Computed values

CoNiSi4 (R-3m, No. 166), +1% biaxial strain in the (10-10) plane
functional: SevenNet-l3i5 (machine-learned potential)
energy relative to the unstrained cell: 1.425 meV/atom
mean in-plane stress, positive in tension: 1.764 GPa

PbCl2 (lead(II) chloride), 2D form
functional: DFT (PBE)
calculated band gap: 3.00 eV